SnGaV4C2 [P-6m2, #187] by PBEsol → cell volume per atom 12.3 Å3/atom
BiTa2K3O9 [P-3m1, #164] by mBJ → effective mass of electrons 0.46 m_0
CuSrBr4 [I4/mcm, #140] by r²SCAN → cell volume per atom 29.7 Å3/atom
AlIrMo6 [Pm-3, #200] by HSE12s → cell volume per atom 14.9 Å3/atom
TiTaCo2Si2 [Amm2] by r²SCAN → cell volume per atom 13.0 Å3/atom
ZrHf2S2Te3Se [Cm, #8] by PET-MAD-S 1.6 (machine-learned potential) (remark: doubtful: it includes the strain energy of another functional's geometry) → formation energy referenced to the C2/m phases of Hf2ZrS2Se4 and Hf2ZrS2Te4 -0.953 meV/atom
GeIBr2 [C2/m, #12], under an applied pressure of 8 GPa by rVV10 (remark: without LO-TO splitting) → highest phonon wavenumber at q = 0 (without LO–TO splitting) 312 cm⁻¹
Ti4Pt4In2BiSb [I-4] by r2SCAN+D3(BJ)-ATM → cell volume per atom 20.0 Å3/atom
Mg2Hg2Se3Te [P-4m2, #115] by LDA → cell volume per atom 28.0 Å3/atom
Nb2WMoC4 [P3m1] by r²SCAN → ΔE_f -0.23 eV per atom
C2INO [P-1, #2] by HSE06+D3 → computed band gap E_g 3.53 eV
ScInAl2N4 [C2/m], +2% biaxial strain in the (001) plane by BLYP → computed E_g (direct) 2.053 eV
BAs [Fm-3m, #225] by MS-PBEl → density of states within about 0.2 eV of the Fermi energy 0.376 states/eV per atom, avg. Fermi velocity v_F 12.78 10⁵ m/s, total energy per atom referenced to the zinc-blende (B3) structure 960.4 meV/atom
MoB [I4_1/amd, #141], biaxial ε_∥ = +1.6%, (100) plane by HSE12 → minimum optical phonon frequency ω_min at the Γ point (imaginary modes negative) 160.6 cm⁻¹
Zn4CdSSe4 [R3m, #160] by MACE-MPA-0 (machine-learned potential) → ΔE_f -0.70 eV per atom
CuRh2Pt [I4/mmm] by r²SCAN → phonon contribution to the basal-plane electrical resistivity at 300 K 10.13 μΩ cm, 300 K lattice-scattering resistivity along c 27.30 μΩ cm, electron-phonon mass enhancement parameter λ 0.234, electron MFP at 300 K 9.323 nm
Ga7NAs6 [I-4m2, #119] by PET-OMAD-S (machine-learned potential) → minimum optical phonon frequency ω_min at the Γ point (imaginary modes negative) 45.83 cm⁻¹
BaTa2As2O11 [R-3m], -2.4% biaxial strain in the (11-20) plane by PET-MAD-S 1.6 (machine-learned potential) → E_strain 8.626 meV/atom, direction-averaged in-plane stress σ_ip (positive for tension) -3.804 GPa
YNi3Zn2 [P6/mmm], on the lattice of YNi3Cu2 by HISS → net magnetization 0.00 μB/atom
Cu2LuLaO2Se2 [P4mm, #99], uniaxially strained by -0.8% along [100] by r²SCAN → minimum optical phonon frequency ω_min at the Γ point (imaginary modes negative) 48.37 cm⁻¹, one-third of the trace of the high-frequency dielectric tensor 7.307, polarization-averaged long-wavelength refractive index 2.703
Rb2CsNbS4 [I-42m] by SG4 → minimum optical phonon frequency ω_min at the Γ point (imaginary modes negative) 21.55 cm⁻¹, one-third of the trace of the high-frequency dielectric tensor 3.092, polarization-averaged long-wavelength refractive index 1.758, n_e − n_o -0.052
Mg5S3SeTe [Imm2, #44], +4.5% [100]/[010] shear strain by MS0 → E_strain 2.114 meV/atom, shear stress 0.595 GPa
Y2SbTe [R3m, #160] by vdW-DF-cx → cell volume per atom 29.0 Å3/atom
SnMgO3 [P2_1/m, #11], biaxial ε_∥ = -1.5%, (001) plane by MACE-MPA-0+D3(BJ) (machine-learned potential) → E_strain 2.869 meV/atom, direction-averaged in-plane stress σ_ip (positive for tension) -2.260 GPa